{"formula": "amorphous SiO2 with 4.1 OH groups per square nanometer", "case": "reaction O-H* + O-Co(iPr-amd)* → (O)2Co* + HiPr-amd (later ligand exchange; following O-H* + Co(iPr-amd)2 → O-Co(iPr-amd)* + HiPr-amd; the grafted Co is bonded to one O of the surface; iPr-amd = N,N'-diisopropylacetamidinato), 1.45 nm² surface cell", "xc": "rev-vdW-DF2//r²SCAN+rVV10", "remark": "r2SCAN+rVV10 missed its lab check on barriers; a spin crossing wasn't calculated; may be largely strain; one patch of a glass that a learned potential made; the reference surface isn't in its lowest form", "activation barrier (from the start of the path) [eV]": 0.05, "reverse barrier (from the adsorbed products) [eV]": 0.71, "overall barrier (largest rise from any state to a later one, desorption included) [eV]": 2.07}